Calculations on Al12Ni7Na10O36 (No. 5) with r2SCAN meta-GGA yield a cell volume per atom of 10.3 Å3/atom.